Calculated properties

Compound	Symmetry	Functional	Result
Rb$_2$ZrBr$_5$Cl	I4mm	HSE06 hybrid DFT	density 3.639 g/cm^3; mean NN distance 2.853 Å; length of lattice vector a 7.701 Å; unit-cell edge length c 10.73 Å; average Br nearest-neighbor distance 2.630 Å; average Cl nearest-neighbor distance 2.445 Å
Sc$_2$AlInN$_4$	Pm	GGA-PBEsol	density 4.440 g/cm^3; mean NN distance 1.999 Å; length of lattice vector a 5.269 Å; cell length b 3.410 Å; unit-cell edge length c 5.989 Å; conventional unit cell angle β 90.14 deg
ZrTiSn$_2$S$_4$Se$_4$	P-1	r²SCAN+D3(BJ)	density 4.736 g/cm^3; mean NN distance 2.558 Å; length of lattice vector a 7.070 Å; cell length b 7.141 Å; unit-cell edge length c 7.340 Å; Zr–neighbour distance averaged over the 6 closest atoms 2.621 Å
PtAgHg$_3$Cu$_3$	Pmmm	r2SCAN meta-GGA	density 13.98 g/cm^3; mean NN distance 2.774 Å; length of lattice vector a 3.765 Å; cell length b 4.170 Å; unit-cell edge length c 8.286 Å; Hg–neighbour distance averaged over the 12 closest atoms 2.857 Å
Ca$_3$ZnPS$_2$Cl	Immm	r2SCAN meta-GGA	density 2.935 g/cm^3; mean NN distance 2.731 Å; length of lattice vector a 5.483 Å; cell length b 5.759 Å; unit-cell edge length c 11.33 Å; Ca–neighbour distance averaged over the 6 closest atoms 2.833 Å
Sr$_2$LaSc$_3$Sn$_2$O$_{12}$	R3	HSE06 hybrid DFT	density 5.572 g/cm^3; mean NN distance 2.117 Å; length of lattice vector a 5.634 Å; unit-cell edge length c 28.57 Å; La–neighbour distance averaged over the 6 closest atoms 2.455 Å; Sc–neighbour distance averaged over the 6 closest atoms 2.137 Å
HfZr$_5$Sn$_2$Ge	Amm2	r2SCAN meta-GGA	density 7.958 g/cm^3; mean NN distance 2.865 Å; length of lattice vector a 3.859 Å; cell length b 13.32 Å; unit-cell edge length c 7.673 Å; Hf–neighbour distance averaged over the 11 closest atoms 3.119 Å
Cs2SnBrCl3I2	Fmm2	HSE06 hybrid DFT	density 3.873 g/cm^3; mean NN distance 2.890 Å; length of lattice vector a 10.82 Å; cell length b 11.37 Å; unit-cell edge length c 11.50 Å; average Br nearest-neighbor distance 2.635 Å